First-principles data

zinc blende SiGe, C interstitial, an ordered alloy, charge +1, spin 1/2, about C2v symmetry, nucleus: Ge with 4 Si at 2.38 to 2.40 Å, 3.33 Å from the atom with the most spin, mean of 4 alike | HSE06 (remark: sensitive to the k-mesh; rough, as it's sensitive to the k-mesh; the isotropic part lacks core polarization) | isotropic hyperfine coupling A_iso of the ⁷³Ge nucleus: -12.0 MHz | anisotropic ⁷³Ge hyperfine coupling constant b (A∥ = a + 2b): -2.38 MHz
rutile GeO2 [P42/mnm], vacancy of Ge, charge -1, spin 1/2, about Cs symmetry, nucleus: Ge with 6 O at 1.85 to 1.93 Å, 2.7 Å from the atom with the most spin | PBEsol on HSE06 geometries (remark: the state is in doubt; the isotropic part lacks core polarization) | isotropic hyperfine coupling A_iso of the ⁷³Ge nucleus: 7.17 MHz | anisotropic ⁷³Ge hyperfine coupling constant b (A∥ = a + 2b): 0.12 MHz
Ge-I, single vacancy, at the measured lattice, charge -3, spin 1/2, about C1 symmetry, nucleus: Ge with 3 Ge at 2.49 to 2.54 Å, 3.19 Å from the atom with the most spin | DD-PBE0 on HSE06 geometries (remark: probably depends on the cell's size; sensitive to the k-mesh; the isotropic part lacks core polarization) | isotropic hyperfine coupling A_iso of the ⁷³Ge nucleus: -110 MHz | anisotropic ⁷³Ge hyperfine coupling constant b (A∥ = a + 2b): -3.72 MHz